Simulation summary

(110) twist grain boundary of copper with Σ = 3; PET-MAD (a learned potential); boundary energy 0.768 J/m²; excess volume 0.0962 Å